Simulation summary

AlZnCuAgSe₄ (space group I4̄, no. 82) by r2SCAN+rVV10 → minimum plasma frequency over polarization directions 2.23 eV, E_p,mid/E_p,max of the three principal plasma energies 1, solar absorptance of a flat surface 75 %, visible light transmittance of a film 10 nm thick 90 %, localized surface plasmon resonance quality factor −ε_1/ε_2 at 1064 nm 0.56, R(1064 nm) 44 %
Sc₃CaO₂N₂ (space group R3̄m, no. 166) by r2SCAN → minimum plasma frequency over polarization directions 1.23 eV, E_p,mid/E_p,max of the three principal plasma energies 1, solar absorptance of a flat surface 48 %, visible light transmittance of a film 10 nm thick 95 %, localized surface plasmon resonance quality factor −ε_1/ε_2 at 633 nm 1.68, R(633 nm) 50 %
TaNbS4 (space group R3m) by r2SCAN → minimum plasma frequency over polarization directions 0.34 eV, E_p,mid/E_p,max of the three principal plasma energies 1, solar absorptance of a flat surface 69 %, visible light transmittance of a film 10 nm thick 71 %, localized surface plasmon resonance quality factor −ε_1/ε_2 at 633 nm 0.00, R(633 nm) 23 %
Ta₂Zn₃Se₃ (space group Pmc2₁, no. 26), wavelength: 555, thickness: 200 by r2SCAN → minimum plasma frequency over polarization directions 0.32 eV, E_p,mid/E_p,max of the three principal plasma energies 0.87, R(555 nm) 31 %, localized surface plasmon resonance quality factor −ε_1/ε_2 at 555 nm 0.00, lightness index L* 63, CIE a* 0.00